First-principles data

GGA-PBEsol gives the (131) surface of La2CoCu2 in Cmcm (no spin) a work function φ of 2.87 eV.
HSE06+D3 predicts that chalcopyrite-type zinc tin antimonide has a mean atomic volume of 30.1 A^3/atom.
r²SCAN gives Cr2MnC2 in Cmcm a maximum on-site magnetic moment of 2.02 μ_B, a saturation magnetisation μ_0M_s of 0.00 T, a modulus of the electron spin polarization P(E$_F$) of 0.00 % and an energy advantage of parallel spin alignment over the best alternative arrangement of -42 meV per magnetic atom.
r2SCAN+rVV10 predicts that cubic inverse perovskite Ca$_3$SiO has a formation energy of -1.67 eV atom⁻¹.
r²SCAN gives tetragonal La$_{17}$Se$_{24}$ in I-4 a mean atomic volume of 27.6 A^3/atom.
HSE predicts that cubic TiC$_{53}$ in F-43m has a net magnetization of 0.00 μ_B/atom.
r²SCAN predicts that Ba4RuO5 in Immm has a net magnetization of 0.00 μ_B/atom.
DFT-LDA gives rhombohedral Pd$_7$Te$_2$ in R-3 a bulk elastic modulus of 170 GPa.
r²SCAN predicts that TiTaN in P21/m has a net magnetization of 0.00 μ_B/atom.
r²SCAN gives the (10-17) facet of rhombohedral Mg$_{13}$TlTe$_7$Se$_7$ in R3 (remark: may be polar) a specific surface energy of 0.46 J/m2.
r²SCAN gives the (101) surface of La2BeAl2O7 in P-421m a specific surface energy of 1.25 J/m2.
r2SCAN+U predicts that La2Mg36O39 in P-4m2 has a net magnetization of 0.00 μ_B/atom.
r2SCAN+rVV10 gives trigonal Sc$_2$Ge$_3$Br$_{12}$ in P-31m a mean atomic volume of 29.7 A^3/atom.
derived from a search for surface states (r2SCAN+rVV10) predicts that monoclinic ordered AgGaTe$_{1.5}$Se$_{0.5}$ in C2 (remark: may differ on a face or cut of like energy) has a semi-local surface gap normalised to the bulk value, E$_g$,surf/E$_g$,bulk of 100 %.
r²SCAN predicts that orthorhombic Cd$_{12}$Hg$_2$Au$_6$Pd$_5$Rh$_2$ in Cmmm has a crystal density of 12.54 g cm⁻³, an energy above the convex hull of competing phases of 34 meV atom⁻¹, a cohesive energy (E$_{coh}$) of 2.70 eV atom⁻¹ and a density of states at the Fermi energy of 0.31 per eV per atom.
r2SCAN+rVV10 gives tetragonal BiLi$_7$S$_2$ in I4$_1$md a bulk elastic modulus of 35 GPa.
r2SCAN+rVV10 predicts that monoclinic OsIrSbTeSeS in Pc has a mean atomic volume of 19.2 A^3/atom.
r²SCAN gives the (311) facet of orthorhombic ZnNi$_2$Ge$_3$ in C222$_1$ (no spin) a specific surface energy of 1.20 J/m2.
r2SCAN+rVV10 gives tetragonal TaCsAs$_2$ in I-42d a formation energy of -0.35 eV atom⁻¹.
r2SCAN+rVV10 predicts that tetragonal Ac$_2$YBaSbTe$_3$ in P4/mmm has a crystal density of 6.72 g cm⁻³, an energy above the convex hull of competing phases of 67 meV atom⁻¹, a cohesive energy (E$_{coh}$) of 4.78 eV atom⁻¹ and a density of states at the Fermi energy of 0.36 per eV per atom.
r²SCAN predicts that orthorhombic Mg$_2$CaPN in Imma has a formation energy of -1.00 eV atom⁻¹.
HSE gives monoclinic Na$_2$Se$_2$O$_5$ in P2$_1$/m a theoretical band gap of 4.00 eV.
r2SCANh predicts that Ca9Y2O12 in C2/m has a mean atomic volume of 14.4 A^3/atom.
r²SCAN predicts that rhombohedral Zn$_3$CuBa$_4$Si$_{19}$ in R3c has an average energy of a set of vacancies of 1.70 eV.